First-principles data

PBE run on Ga3Al2As5 (space group R3m), (11-20) surface, 4.1 Å film finished: electron affinity (EA) = 3.66 eV
LDA run on BaSi (barium monosilicide) (space group Cmcm), (001) face, film thickness 16.4 Å finished: calculated band-gap energy = 0.00 eV
GFN1-xTB (tight binding) run on In₃Ga₃As₂P₄ (space group Cm) finished: polycrystalline shear modulus in the Voigt-Reuss-Hill approximation = 28.56 GPa, Young's modulus (Voigt–Reuss–Hill average) = 75.01 GPa, maximum zone-centre vibrational frequency of the computational cell = 359.6 1/cm
PET-OMat-S (machine-learned potential) run on HfTiN (space group Cmmm) finished: formation energy per atom = -1.33 eV atom⁻¹
PBE run on TaSiC₂ (space group P3m1), niobium-on-tantalum substitution (site 1 of 4), 1-in-12 replacement (remark: doubtful: it includes the strain energy of another functional's geometry) finished: ΔE_sub = 0.17 eV
HSE06@PBE run on Sn₂GeSe₆ (space group P-31m), isolated sheet, 1 ML finished: calculated E_g (direct) = 1.428 eV
WC run on Ag (metallic silver), (0001)-oriented slab, ~14 Å thick, outermost Ag replaced by Cu finished: density of states within about 0.2 eV of the Fermi energy = 0.321 states/eV per atom
LDA run on VCrP2Se8 (space group C2), sheet, 1 layer finished: total magnetic moment per atom = 0.40 μ_B/atom
PBE run on ordered ZnS₀.₅Se₀.₅(10-10) surface (space group P6₃mc), film thickness 10.3 Å finished: specific surface energy = 0.42 J m-2
PBEsol run on YCu (space group Pm-3m), (110) surface, 7.3 Å film finished: specific surface energy = 1.23 J m-2
PBE run on ordered BeSe₀.₅S₀.₅ (space group P-4m2) finished: maximum zone-centre vibrational frequency of the computational cell = 632.1 1/cm, ΔE_mix vs. F-43m BeSe and F-43m BeS = 16.15 meV per atom
r²SCAN+D3(BJ)-ATM run on Sr₂TiNbO₆ (space group P4/mmm), neutral oxygen vacancy defect (next to 1 Nb and 1 Ti), periodic cell with 30 atoms finished: density of states within about 0.4 eV of the Fermi energy = 0.270 states/eV per atom